First-principles data

orthorhombic K3RbF4 (space group Cmmm, No. 65) by DD-RSH-CAM => theoretical band-gap energy 12.48 eV
tetragonal BaLi2AgZn (space group I4mm, No. 107) by hybrid DFT (HSE06) => theoretical band-gap energy 0.00 eV